When Te$_{2}$Se (R3m) (biaxial ε$_{∥}$ = -1.2%, (0001) plane) is calculated with r²SCAN+rVV10, the energy difference ΔE with respect to the unstrained lattice is 2.332 meV per atom and the average of the two in-plane principal stresses (tension taken as positive) is -0.988 GPa.
We ran optB88-vdW on PtPdSe4 (P21/c) (+1.5% biaxial strain in the (001) plane) and found that its energy difference ΔE with respect to the unstrained lattice is 3.809 meV per atom and its average of the two in-plane principal stresses (tension taken as positive) is 1.375 GPa.
We ran PBEsol on half-Heusler YPdSb (F-43m) (-3.6% biaxial strain in the (001) plane, other dimensions held) and found that its energy difference ΔE with respect to the unstrained lattice is 48.20 meV per atom and its average of the two in-plane principal stresses (tension taken as positive) is -10.07 GPa.
When LaLuO3 (Pnma) (+1% biaxial strain in the (001) plane) is calculated with PET-MAD-S 1.6 (machine-learned potential), the energy difference ΔE with respect to the unstrained lattice is 2.033 meV per atom and the average of the two in-plane principal stresses (tension taken as positive) is 2.225 GPa.
We ran PET-MAD-S 1.6+D3(BJ) (machine-learned potential) on InSiS$_{3}$ (P$\bar{3}$1m) (biaxial ε$_{∥}$ = +0.5%, (0001) plane) and found that its energy difference ΔE with respect to the unstrained lattice is 0.520 meV per atom and its average of the two in-plane principal stresses (tension taken as positive) is 0.762 GPa.
We ran MACE-MPA-0 (machine-learned potential) on molybdenum monoboride (MoB) (I4$_{1}$/amd) (applied [110]–[001] shear of +1.5%) and found that its energy difference ΔE with respect to the unstrained lattice is 1.757 meV per atom and its shearing stress is 3.608 GPa.
When Si6CSn2Ge3 (C2) (-1.6% biaxial strain in the (001) plane) is calculated with r2SCAN, the energy difference ΔE with respect to the unstrained lattice is 6.131 meV per atom and the average of the two in-plane principal stresses (tension taken as positive) is -3.034 GPa.
When GeBiTe$_{3}$ (R$\bar{3}$) (+3% strain applied along the [1$\bar{1}$00] axis) is calculated with r²SCAN+D3(BJ), the energy difference ΔE with respect to the unstrained lattice is 4.100 meV per atom and the stress along the uniaxial loading direction (positive for tension) is 1.275 GPa.
We ran PET-OMAD-S (machine-learned potential) on γ-germanium nitride (Fd$\bar{3}$m) (-2% strain applied along the [001] axis) and found that its energy difference ΔE with respect to the unstrained lattice is 3.357 meV per atom and its stress along the uniaxial loading direction (positive for tension) is -5.438 GPa.
When SrHfO3 (Cmcm) (+3% biaxial strain in the (001) plane, other dimensions held) is calculated with optB88-vdW, the energy difference ΔE with respect to the unstrained lattice is 24.00 meV per atom and the average of the two in-plane principal stresses (tension taken as positive) is 8.689 GPa.
We ran BEEF-vdW on BiMgO$_{3}$ (R$\bar{3}$) (biaxial ε$_{∥}$ = -1%, (10$\bar{1}$0) plane) and found that its energy difference ΔE with respect to the unstrained lattice is 2.111 meV per atom and its average of the two in-plane principal stresses (tension taken as positive) is -2.165 GPa.
We ran LDA on zinc-blende magnesium selenide (F$\bar{4}$3m) (biaxial ε$_{∥}$ = +1.5%, (001) plane) and found that its energy difference ΔE with respect to the unstrained lattice is 1.363 meV per atom and its average of the two in-plane principal stresses (tension taken as positive) is 0.581 GPa.
When Ag$_{3}$Pt (Pm$\bar{3}$m) (+1% strain applied along the [111] axis) is calculated with EAM (force field), the energy difference ΔE with respect to the unstrained lattice is 0.800 meV per atom and the stress along the uniaxial loading direction (positive for tension) is 1.585 GPa.
When Cu2Ga2STe3 (C2) (+1% biaxial strain in the (001) plane) is calculated with N12, the energy difference ΔE with respect to the unstrained lattice is 1.217 meV per atom and the average of the two in-plane principal stresses (tension taken as positive) is 0.922 GPa.
When Cd4Hg2S3TeSe2 (Cm) (-3.6% biaxial strain in the (001) plane, other dimensions held) is calculated with Stillinger-Weber (force field), the energy difference ΔE with respect to the unstrained lattice is 31.48 meV per atom and the average of the two in-plane principal stresses (tension taken as positive) is -5.551 GPa.
We ran r2SCAN on ordered Ga$_{0.4}$Al$_{0.6}$N (R3m) (biaxial ε$_{∥}$ = -2.4%, (0001) plane) and found that its energy difference ΔE with respect to the unstrained lattice is 20.87 meV per atom and its average of the two in-plane principal stresses (tension taken as positive) is -13.11 GPa.
When InNi$_{3}$ (Pm$\bar{3}$m) (uniaxial strain ∥ [110]: +2%, transverse dimensions constant) is calculated with MACE-MPA-0 (machine-learned potential), the energy difference ΔE with respect to the unstrained lattice is 3.995 meV per atom and the stress along the uniaxial loading direction (positive for tension) is 4.697 GPa.
When MgCdZn2S4 (R3m) (-1.2% uniaxial strain along [11-20]) is calculated with SevenNet-l3i5 (machine-learned potential), the energy difference ΔE with respect to the unstrained lattice is 0.611 meV per atom and the stress along the uniaxial loading direction (positive for tension) is -0.730 GPa.
We ran PBEsol on kesterite SnZnAg$_{2}$Te$_{4}$ ((001) plane strained biaxially by +2.25%, remaining dimensions unchanged) and found that its energy difference ΔE with respect to the unstrained lattice is 9.293 meV per atom and its average of the two in-plane principal stresses (tension taken as positive) is 2.023 GPa.
We ran Stillinger-Weber (force field) on wurtzite zinc telluride (+0.75% strain applied along the [11$\bar{2}$0] axis) and found that its energy difference ΔE with respect to the unstrained lattice is 0.279 meV per atom and its stress along the uniaxial loading direction (positive for tension) is 0.429 GPa.
We ran AM05 on LaCuO2 (P63/mmc) (+0.5% biaxial strain in the (0001) plane) and found that its energy difference ΔE with respect to the unstrained lattice is 0.513 meV per atom and its average of the two in-plane principal stresses (tension taken as positive) is 0.897 GPa.
We ran PBEsol on SnB$_{2}$TiO$_{6}$ (R$\bar{3}$) (biaxial ε$_{∥}$ = +1.6%, (11$\bar{2}$0) plane) and found that its energy difference ΔE with respect to the unstrained lattice is 3.774 meV per atom and its average of the two in-plane principal stresses (tension taken as positive) is 3.354 GPa.
When Sn$_{3}$Pb$_{3}$SeS$_{5}$ (Cm) (biaxial ε$_{∥}$ = -0.75%, (100) plane) is calculated with r2SCAN, the energy difference ΔE with respect to the unstrained lattice is 0.518 meV per atom and the average of the two in-plane principal stresses (tension taken as positive) is -0.416 GPa.
When half-Heusler PtTiGe (F$\bar{4}$3m) (-1% strain applied along the [111] axis) is calculated with PBEsol, the energy difference ΔE with respect to the unstrained lattice is 1.311 meV per atom and the stress along the uniaxial loading direction (positive for tension) is -2.235 GPa.